Calculated properties

When a Ti atom (bonded to 4 F, and to 2 O of the surface) of intact adsorbed TiF4 on α-cristobalite SiO2(101) with 4.9 single silanols per nm² (coverage 0.61 per nm²) is calculated with HSE06 ΔSCF on r2SCAN+rVV10 geometries (remark: not checked against measurements; less sure, as electrons probably drifted into a level that the hole pulls down; less sure for a transition metal in a compound), the Ti 2p3/2 BE shift from Ti with 4 bonded F neighbors in TiF4 vapor is -1.38 eV.